[DFT-r2SCAN] CaB2O4 [Pbcn]: theoretical VBM–CBM gap = 5.97 eV
[DFT-r2SCAN] LiNa9Rb2O6 [Pm]: theoretical VBM–CBM gap = 2.48 eV
[DFT-r2SCAN] Pb2GeSiO6 [P21/m]: theoretical VBM–CBM gap = 3.61 eV
[DFT-HSE06] ordered Cs0.5K1.5O [R-3m]: theoretical VBM–CBM gap = 1.96 eV